Calculated properties

When Zn<sub>4</sub>(C<sub>2</sub>O<sub>4</sub>)(PO<sub>4</sub>)<sub>2</sub>·2H<sub>2</sub>O in P2<sub>1</sub>/c, no. 14 is calculated with r2SCAN+rVV10 shifted to the HSE06 gap, the 589 nm refractive index along an indicatrix axis inclined at 8° to a is 1.65, the n (E ∥ b, λ = 589 nm) is 1.66 and the refractive index at 589 nm for light polarized nearly perpendicular to the ab plane is 1.73.

When RbNbOBr<sub>4</sub> in C2, no. 5 is calculated with r2SCAN+rVV10, the ΔH<sub>f</sub> is -1.7 eV/atom.

We ran r2SCAN+rVV10 on Sr2HfS4 in Pbam and found that its elastic stiffness C44 is 37.2 GPa, its elastic stiffness C55 is 38.4 GPa and its elastic stiffness C66 is 36.0 GPa.

When CrU<sub>2</sub>N<sub>3</sub> in Immm, no. 71 is calculated with r2SCAN, the electric field gradient (EFG) V<sub>zz</sub> at chromium nuclei is -7.87 ×10²¹ V/m², the Cr-site field-gradient asymmetry parameter is 0.28, the abs(C<sub>Q</sub>) for Cr is 28.5 MHz and the highest NQR transition frequency for Cr is 14.4 MHz.